Calculated properties

compound & symmetry & functional & result \\
\hline
Fr3LiIrO4 & C2/c & r²SCAN & Ir–O nearest-neighbor distance 1.92 angstrom; Li–O nearest-neighbor distance 1.99 angstrom; Fr–O nearest-neighbor distance 3.06 angstrom \\
orthorhombic TaMnAl & Imma & r²SCAN & d ln M/d ln V 1.52; bulk modulus B 149 GPa \\
cubic AgMn$_4$Se$_8$ & F$\bar{4}$3m & r²SCAN & occupation n_4d per Ag atom 9.7; normalized first moment of the occupied Ag 4d projected density of states about E$_F$ -4.30 eV; occupation n_3d per Mn atom 5.3; normalized first moment of the occupied Mn 3d projected density of states about E$_F$ -3.68 eV; occupation n_4p per Se atom 4.6; normalized first moment of the occupied Se 4p projected density of states about E$_F$ -3.23 eV \\
CaPd2Au3 & P6/mmm & r²SCAN & optical dielectric constant (real part, 633 nm) -5.5; ε″(633 nm) 15 \\
tetragonal Rb$_3$IrO$_4$ & I4/mmm & HSE06 & calculated E$_{gap}$ 1.74 eV \\
hexagonal LiVSeS & P6$_3$mc & r²SCAN & mean atomic volume 16.4 Å³ per atom \\
monoclinic AgCuTiTe$_3$ & C2/m & r2SCAN+rVV10 & average Bader volume per Ag atom 21.5 Å³; average Bader volume per Cu atom 14.8 Å³; average Bader volume per Ti atom 11.3 Å³; average Bader volume per Te atom 33.2 Å³ \\
triclinic K$_2$U$_3$O$_8$(IO$_3$)$_4$ & P$\bar{1}$ & r²SCAN & stiffness coefficient c$_{11}$ 95.8 GPa; stiffness coefficient c$_{12}$ 11.1 GPa; stiffness coefficient c$_{13}$ 16.2 GPa; stiffness coefficient c$_{22}$ 34.6 GPa; stiffness coefficient c$_{23}$ 14.5 GPa; stiffness coefficient c$_{33}$ 41.6 GPa \\
tetragonal NbW$_7$ & P4/mmm & r²SCAN & σ$_{abs}$/V for a small spherical nanoparticle in water at λ = 400–700 nm 11 μm²/μm³; σ$_{abs}$/V for a small spherical nanoparticle in water at λ = 700–1350 nm 4.6 μm²/μm³ \\
HfZrAs & Pnma & r²SCAN & V$_{zz}$ at the Hf nucleus 4.88 ×10²¹ V/m²; (V$_{xx}$ − V$_{yy}$)/V$_{zz}$ at the Hf site 0.15; size of the Hf NMR quadrupolar coupling C$_Q$ 398 MHz; highest NQR transition frequency for Hf 85.0 MHz; V$_{zz}$ at the Zr nucleus 0.68 ×10²¹ V/m²; (V$_{xx}$ − V$_{yy}$)/V$_{zz}$ at the Zr site 0.48 \\
CsMnUS3 & Cmcm & r2SCAN+rVV10 & V$_{zz}$ at the Cs nucleus 7.04 ×10²¹ V/m²; (V$_{xx}$ − V$_{yy}$)/V$_{zz}$ at the Cs site 0.35; size of the Cs NMR quadrupolar coupling C$_Q$ 0.584 MHz; highest NQR transition frequency for Cs 0.123 MHz; V$_{zz}$ at the Mn nucleus -5.09 ×10²¹ V/m²; (V$_{xx}$ − V$_{yy}$)/V$_{zz}$ at the Mn site 0.22 \\
monoclinic SrCeI$_4$ & C2/c & r2SCAN+U & electronic density of states at the Fermi level N(E$_F$) 0.50 per eV per atom \\
triclinic C$_{18}$H$_4$F$_4$N$_4$S$_4$ & P$\bar{1}$ & HSE06 & calculated minimum vertical gap between the valence and conduction bands 2.16 eV; calculated E$_{gap}$ with SO coupling 1.82 eV \\
tetragonal Ti$_5$PtSb$_2$ & I4/mcm & r²SCAN & stiffness coefficient c$_{11}$ 242 GPa; stiffness coefficient c$_{12}$ 101 GPa; stiffness coefficient c$_{13}$ 68.5 GPa; stiffness coefficient c$_{33}$ 243 GPa; stiffness coefficient c$_{44}$ 48.1 GPa; stiffness coefficient c$_{66}$ 83.2 GPa \\
tetragonal K$_2$CaI$_2$Cl$_2$ & I4/mmm & r2SCAN shifted to the HSE06 gap with spin–orbit coupling & RI (long-wavelength limit) 1.74; high-frequency dielectric constant 3.02; RI at 589 nm 1.78; long-wavelength Δn 0.037; birefringence at 589 nm 0.043; Abbe's number 28 \\
C14H16 & P-1 & r2SCAN+rVV10 & B/G ratio 1.74; longitudinal sound velocity 3.96 km s⁻¹; shear-wave speed c$_s$ 2.26 km s⁻¹; average acoustic velocity 2.51 km s⁻¹; Debye temperature 373 K; minimum phonon thermal conductivity 1.2 W/m-K \\